Within ωB97X-D3(BJ), the transition state of the gas-phase ligand exchange MoBr4 + SiCl4 → MoBr3Cl + SiBrCl3 (triplet path) is found to have a Mo-Br distance (breaking bond) of 2.59 Å, a Mo-Br Mayer bond order (breaking bond) of 0.65, a Si-Cl distance (breaking bond) of 2.28 Å, a Si-Cl Mayer bond order (breaking bond) of 0.70, an incipient Mo–Cl bond distance of 2.37 Å and a Mayer bond order (MBO) of the Mo–Cl bond being formed of 0.69.